DFT results

With r²SCAN+SOC, we obtain for Cd substituting for Sn in Zr3Nb2Sn3 (P63/mcm) (1 in 12) a substitution energy E_sub of 1.31 eV.
With r2SCAN meta-GGA, we obtain for the (10-11) face of indium sesquitelluride (In2Te3) (R-3c, #167) (12.2 Å film) a mean NN distance of 2.859 Å, an extent of the slab's atomic coordinates along the surface normal of 11.16 Å and a minimum nearest-neighbour distance of 2.831 Å.
With HSE06 hybrid DFT, we obtain for the (10-10) surface of Y3NiZn2Al3 (P-62m) (6.0 Å film) a work function of 2.88 eV.
Calculations on the (110) face of VTiSi4 (F222, #22) (6.0 Å film) with DFT (PBEsol) yield a work function of 4.31 eV.
With HSE06 hybrid DFT, we obtain for the (11-20) face of ZnInPS (R3m, #160) (4.0 Å film) a mean NN distance of 2.337 Å, an extent of the slab's atomic coordinates along the surface normal of 2.752 Å and a minimum nearest-neighbour distance of 2.284 Å.
In experiments on Fe2O3 (hematite, R-3c), the band gap is 2.1 eV (n-type). Calculations on Rh2O3(II)-type Fe2O3 (Pbcn) with r2SCAN meta-GGA yield a calculated band-gap energy of 0.32 eV.
With rVV10, we obtain for O substituting for S (site 1 of 2) in Zr4S2Se5Te (P3m1) (1 in 6) a substitution energy E_sub of -2.13 eV.
With DFT (PBEsol), we obtain for Co2In3 (P-3m1) an electronic DOS in a window of about ±0.2 eV centered on the Fermi energy of 0.927 states/eV per atom, a DOS spin polarization near EF of -26.38 %, a Voigt–Reuss–Hill shear modulus of 55.27 GPa, a VRH-averaged elastic modulus E of 143.1 GPa, a single-crystal elastic constant C11 of 182.6 GPa and a single-crystal elastic constant C12 of 92.24 GPa.
With SevenNet-0 (machine-learned potential), we obtain for ZrPd5Zn4 (P4/mmm, #123) (remark: doubtful: it relaxed to a cell whose proportions differ from the given one's by over 8%) an E_form of -0.56 eV per atom.
With r2SCAN meta-GGA, we obtain for a copper dopant on a palladium site in Ti6PdAu (Pm-3, #200) (1 in 4) a cell parameter a of 5.056 Å, an average bond length at the dopant site (12 nearest neighbors) of 2.813 Å and a lattice volume change on a per-atom basis of -0.424 %.
With HLE17, we obtain for a niobium dopant on a tantalum site in Cs2TaClBr5 (I4mm, #107) (1 in 4) an electronic DOS in a window of about ±0.4 eV centered on the Fermi energy of 0.876 states/eV per atom.
Calculations on a tantalum dopant on a niobium site (next to 4 Ge, 4 Nb, 4 Ni and 1 Si) in Nb2Ni2GeSi (P4mm, #99) (1 in 8) with r²SCAN+SOC yield a substitution energy E_sub of 0.26 eV.